a (110)-oriented Ba1 In1 Sr1 surface [F-43m] (14.4 Å film) was studied in HSE03, where its vacuum work function equals 2.69 eV.
Within PBEsol, a (101)-oriented La2 O5 Se2 Ta2 surface [I4/mmm] (4.0 Å film) is found to have a vacuum work function of 3.01 eV.
Within HSE06, the (100) surface of Mg2LaSnGe [I4mm] (11.0 Å film) is found to have a vacuum work function of 3.71 eV.
a (100)-oriented Ag3 W5 surface [Immm] (8.3 Å film) was studied in r2SCAN+SOC, where its vacuum work function equals 4.09 eV.
Within r2SCAN+rVV10, the (110) surface of Ti5Pd [P4/mmm] (4.1 Å film) is found to have a vacuum work function of 4.03 eV.
Within HSE06, the (100) surface of In5N2P2Sb [I-4m2] (7.8 Å film) is found to have a vacuum work function of 4.05 eV.
The (010) surface of HfAuN [Pmmn] (10.1 Å film) was studied in PBEsol, where its vacuum work function equals 4.08 eV.
Within LDA, the (101) face of VO2(R) (11.9 Å film) is found to have a vacuum work function of 5.33 eV. Experimentally, VO2 (P21/c) has a work function of 4.81 eV.